O/Mo(110) (2×1), 0.5 ML in threefold hollow sites, band of the antisymmetric Mo-N stretch of NH bonded to two Mo and N (mixed with the skeletal bend at NH bonded to two Mo and N; one mode per cell) at the reacting site after the step N2H4 → NHNH2* + H* (N2H4 dissociates at a bond to H), 1.1 nm² cell by rev-vdW-DF2 (remark: such values missed their lab check in r2SCAN+rVV10; the product may have lower forms) -> harmonic vibrational frequency 430 cm^-1
amorphous In-Ga mixed oxide with a molar In-to-Ga ratio of 1:1, In atom (bonded to 5 O; 3.45 Å from the defect) at an O vacancy (charge 0; the missing O was bonded to 3 Ga; nearest metals Ga at 1.4 Å, Ga at 1.9 Å, Ga at 2.3 Å, In at 3.4 Å and Ga at 3.7 Å) by r2SCAN (remark: not checked against measurements; a learned potential made the glass; with the core hole its sign may differ) -> initial-state chemical shift of the In 1s binding energy from its mean in the defect-free film 0.36 eV, ΔE_B(In 1s, initial state) with respect to the same site in the defect-free cell -0.06 eV
4H-SiC (space group P63mc), Ga on Si's site next to interstitial F, in its lowest form at each charge by HSE06 (remark: not checked against measurements) -> relaxation volume in charge state 0 14.2 Å³, formation energy sensitivity to equibiaxial tensile strain in the (001) plane for the defect with charge 0, ∂E_form/∂ε -195 meV/%, rate of change of the formation energy with uniaxial-stress tensile strain along [100], q = 0, lowest value over orientations -92 meV/%, strain derivative of the defect formation energy for uniaxial stress along [100] (tensile strain positive), charge state 0, maximum over defect orientations -70 meV/%
hydroxylated (-111) surface of monoclinic HfO2 with 2.3 terminal OH/nm² and 2.3 bridging OH/nm², band of the rock of CH2 bonded to C and Ga (3 modes per cell) at the reacting site after the step O-H* + GaEt3 → O-GaEt2* + C2H6, 1.3 nm² cell by PBEsol (remark: not checked against measurements; the product may have lower forms; rough, from few k-points) -> IR intensity per cell summed over both in-plane directions 290 km/mol
clean Si0.5Ge0.5(100)-p(2×2) surface with buckled dimers, one impact of a neutral 15 eV Ar atom, incident along the normal, aimed at a point 0.1 Å from the highest Si atom, on a line that passes 0.10 Å from Si 0.9 Å below the top and 1.97 Å from Ge 3.1 Å below the top, slab at 0 K, depths below the host's highest atom, negative above it by r²SCAN molecular dynamics (remark: one trajectory, not a mean) -> rise in potential energy 1.3 fs into the simulation -0.02 eV, rise in potential energy 8.9 fs into the simulation 0.07 eV, rise in potential energy 16.6 fs into the simulation 0.60 eV, rise in potential energy 24.6 fs into the simulation 2.57 eV, rise in potential energy 34.1 fs into the simulation 8.00 eV, rise in potential energy 36.2 fs into the simulation 7.46 eV
vacant N site near the junction of Si3N4 with the (111) surface of Si, 5.4 Å into the amorphous Si3N4 from interface 1, at a site bonded to 3 Si by HSE06 (remark: one site in one model; this method missed its lab check) -> isotropic Si-29 hyperfine coupling constant of the atom with the largest spin density, charge state 0 -710.1 MHz
H2O* + I* ⟶ HI* + OH* on the Al-terminated (110) slab of ZrAl3 in the D0₂₃ structure by r²SCAN+rVV10//rev-vdW-DF2 (remark: the same calculation in rev-vdW-DF2 missed its lab check) -> activation energy E_a (reference: reactants adsorbed separately) 0.87 eV
amorphous In-Ga mixed oxide with a molar In-to-Ga ratio of 3:1, O atom (neighbours Ga at 1.84 Å (which has 4 O), In at 2.16 Å (6 O), In at 2.18 Å (6 O), In at 2.52 Å (6 O)), defect-free, quenched sample 5 by LAK ΔSCF on r²SCAN geometries (remark: not checked against measurements; a learned potential made the glass) -> O 1s core-level shift (CLS) from the mean O binding energy in the pristine film 0.54 eV
gaseous Si(OH)2(OMe)2, name: dihydroxydimethoxysilane by binary-encounter-Bethe (BEB) theory on G0W0 levels//ωB97X-D3(BJ) (remark: this method missed its lab check) -> maximum total electron ionization cross section σ_max 15.9 Å²
clean m-ZrO2(-111), one impact of a neutral 25 eV Ar atom, incident along the normal, aimed at a point 0.1 Å from the highest Zr atom, on a line that passes 1.71 Å from O at the top and 0.10 Å from Zr 0.9 Å below the top, slab at 0 K, depths below the host's highest atom, negative above it by r²SCAN molecular dynamics (remark: one trajectory, not a mean) -> instantaneous separation r between the projectile and its nearest neighbour at 1.2 fs 3.91 angstrom, instantaneous separation r between the projectile and its nearest neighbour at 7.1 fs 3.34 angstrom, instantaneous separation r between the projectile and its nearest neighbour at 13 fs 2.80 angstrom, instantaneous separation r between the projectile and its nearest neighbour at 18.9 fs 2.34 angstrom, instantaneous separation r between the projectile and its nearest neighbour at 24.9 fs 1.86 angstrom, instantaneous separation r between the projectile and its nearest neighbour at 30.2 fs 1.60 angstrom
amorphous In-Zn mixed oxide with a molar In-to-Zn ratio of 1:2, Zn atom (bonded to 4 O; 3.83 Å from the defect) at an O vacancy (charge +2; the missing O was bonded to 3 In and 1 Zn; nearest metals In at 2.2 Å, Zn at 2.2 Å, In at 2.5 Å, In at 2.5 Å and Zn at 3.2 Å) by HSE06 on r²SCAN geometries (remark: such values missed their lab check; a learned potential made the glass; includes a lasting rearrangement of the glass) -> ⁶⁷Zn NMR quadrupolar coupling parameter C_Q 20.9 MHz
strontium-doped Hf0.5Zr0.5O2, monoclinic P21/c polymorph, 3.12% cation-site substitution, 1.56% of O sites vacant as compensation, clamped to the polar phase's (111) plane at +1% biaxial strain, in its own lowest orientation, one quasi-random Zr16Hf15SrO63 cell by PBEsol (remark: not checked against measurements) -> energy above the polar Pca2_1 film 23.5 meV per formula unit
the gas-phase protolysis IrClF5 + HCl → IrCl2F4 + HF by ωB97X-D3(BJ) -> length of the reacting Ir–F bond in the first reactant 1.84 angstrom, Ir-F Mayer BO (reacting bond, reactant 1) 0.93, Hirshfeld partial charge on the Ir atom of the first reactant 0.78 e, R_H–Cl (reacting bond in reactant 2) 1.28 angstrom, BO_Mayer(H–Cl) of the reacting bond in reactant 2 0.99
amorphous multicomponent oxide with In, Ga and Zn cations in a mole ratio of 4:1:1, Ga atom (neighbours O at 1.84, 1.85, 1.85 and 1.88 Å; nearest metal In at 3.06 Å), defect-free, quenched sample 7 by LAK ΔSCF on r²SCAN geometries (remark: not checked against measurements; a learned potential made the glass) -> Ga 2p core-level shift (CLS) from the mean Ga binding energy in the pristine film 0.15 eV
hexagonal wurtzite Zn0.67Mg0.33O(0001) slab between the Rh-terminated (001) surfaces of two RhAl electrodes shorted together, 8 cation planes thick, ordered alloy with zigzag chains of the rarer cation, CsCl-type RhAl strained to fit the film, abrupt single-domain model, planes counted from the interface that the polarization points away from by r²SCAN+rVV10 (remark: not checked against measurements; the electrode is strained by up to 5.8%) -> local density of states at the Fermi energy in cation plane 7 0.012 per eV per cation, local density of states at the Fermi energy in cation plane 8 0.056 per eV per cation
pristine Rh(111), band of the Ni-C stretch of C bonded to Ni and O (one mode per cell) at the reacting site after the step Ni(CO)4 → Ni(CO)3* + CO*, 1.0 nm² cell by r²SCAN+rVV10 (remark: the product may have lower forms) -> mean length of the bonds involved in the stretch 1.771 angstrom, interatomic force constant along the bond axis, from the Cartesian Hessian 11.8 eV/Å²
hydroxylated hexagonal La2O3(0001) surface at a coverage of 10.0 OH nm⁻², O atom (bonded to H and C, and to La of the surface; donating an H bond to O) of intact adsorbed hexafluoroacetylacetone (enol), coverage 0.83 per nm² by PBEsol ΔSCF on r²SCAN+rVV10 geometries (remark: not checked against measurements; one of several forms of this termination; the surface is metastable, as it has a lower form; a bond of the surface opens; a little less sure, as it converged slowly) -> O 1s BE shift vs. O bound to H and C in Hhfac vapor -4.20 eV
platinum dialuminide (space group #225), free-standing (100) nanofilm (thickness 1.67 nm), 11 atomic layers, both faces Al-terminated, 300 K, current along [001] by RPBE on rescaled r²SCAN geometries (remark: not checked against measurements) -> Sharvin conductance per width G_Sh/W at a Fermi-level offset of -0.2 eV 17.1 G₀/nm, Sharvin conductance per width G_Sh/W at a Fermi-level offset of -0.1 eV 16.8 G₀/nm, Sharvin conductance per width G_Sh/W at a Fermi-level offset of +0.1 eV 17.2 G₀/nm, Sharvin conductance per width G_Sh/W at a Fermi-level offset of +0.2 eV 17.5 G₀/nm
reaction of HF with Al(OH)2(H2O)–AsH2 (model compound for AlAs) that cleaves the Al–As linkage in aqueous solution, 3 further explicit waters, etchant at 1 mol/L, a path on which the metal first binds the new group by ωB97M-V/SMD//B3LYP-D4 (remark: this method missed its lab check; includes the metal's uptake of water; the metal may hold too few waters) -> Gibbs free energy of the reactant complex relative to the separated reactants at 25 °C -11.0 kJ/mol, Gibbs free energy of the first transition state (Al-F bond formation and 2 H transfers) relative to the separated reactants at 25 °C 18.1 kJ/mol, ΔG of the first intermediate (bond unbroken, new non-aqua ligand on the metal) vs. separated reactants at 25 °C -46.3 kJ/mol, Gibbs free energy of TS2 (2 H transfers) relative to the separated reactants at 25 °C 6.3 kJ/mol, relative free energy of the bond-intact second intermediate bearing a new non-aqua ligand on the metal (25 °C, sum of isolated reactants set to zero) -61.8 kJ/mol, ΔG‡ for Al-As bond cleavage via TS3 measured from the separated reactants at 25 °C -60.1 kJ/mol
SiO2 film on the Si(001) substrate, added B atom (bonded to 3 Si at 2.00 to 2.02 Å; 1.0 Å into the Si from the interface) at a Si dangling bond (backed by three Si, a model of the Pb1 centre) with B in place of the Si (charge -1; spin moment 1 μB; 1.0 Å into the Si from the interface) in a stack by HSE06 (remark: one small model of the interface) -> IAO atomic charge of boron in the electronic ground state -0.83 e
rutile SnO2 (space group P42/mnm), Sc on Sn's site, charge +1, spin 1, about C2v symmetry, nucleus: Sn with 6 O at 2.04 to 2.07 Å, 4.73 Å from the atom with the most spin, mean of 2 alike by PBEsol on HSE06 geometries (remark: not a gapped ground state in this method) -> Voronoi spin population of the atom -0.001 electrons
bare Ru(0001), gain peak (mostly the antisymmetric C-H stretch of CH3 bonded to Si) in the infrared difference spectrum (after less before, reacting groups only, field normal to the surface, 20 cm-1 line width) of the step SiHMe3 → SiMe3* + H*, 1.0 nm² cell by r²SCAN+rVV10 (remark: such values missed their lab check in r2SCAN+rVV10; the product may have lower forms) -> harmonic vibrational frequency 3086 cm^-1
S-covered Ir(100) at a coverage of 0.9 S atoms/nm², starting from the clean surface, removal of one surface atom as Ir(g), 1.18 nm² cell by r²SCAN+rVV10 (remark: not checked against measurements; an upper bound) -> energy cost of removal at the easiest site found, with any ligands abstracted from the surface 8.34 eV
clean a-Al2O3 slab, O atom (in CH3O; bonded to C, and to Al of the surface; accepting an H bond from O) of reacted MeOH (split into CH3O (on Al) and H (on O)), coverage 0.90 per nm² by PBEsol ΔSCF on r²SCAN+rVV10 geometries (remark: one small patch, and a learned potential made the glass; other products may be lower) -> O 1s core-level binding energy (CLBE, from the surface's pre-adsorption vacuum level, aligned to one measured peak) 537.41 eV, O 1s binding energy shift relative to the substrate peak 0.52 eV